Crystal & Space group & Method & Result \\
\hline
Pt3Cu4 & Imm2 & r2SCAN meta-GGA & absorptive part ε2 of the interband dielectric function averaged from 800 to 2500 nm 50 \\
Rb2Zn5Sb4 & Cmcm & r²SCAN+rVV10 & ε′(633 nm) 16; imaginary part of the relative permittivity at 633 nm 14 \\
Tb3YS6 & R-3 & r²SCAN+rVV10 & E_form -2.39 eV/atom \\
Tl2GeOS2 & P-1 & r²SCAN+rVV10 & mean atomic volume 24.1 Å³/atom \\
HfTi2Ni2Pd2As4 & Pm & r2SCAN meta-GGA & N(EF) with SOC 0.16 per eV per atom \\
ordered Zr0.5Ti0.5PtSn & Pm & r2SCAN meta-GGA & energy separation between the two highest valence bands 0.00 eV \\
KGaBr6 & P1 & r²SCAN+rVV10 shifted to the HSE06 gap & calculated optical absorption onset relative to Eg 0.05 eV; photon energy hν at the 10 per micron onset of direct absorption 3.46 eV; direct absorption coefficient at 589 nm 0.00 per μm; ideal solar conversion efficiency of a 0.5 micron thick PV cell without phonon-assisted absorption 1.7 % \\
Lu6MoSb2 & P-62m & r²SCAN+rVV10 & ε′(633 nm) 6.7; imaginary part of the relative permittivity at 633 nm 22 \\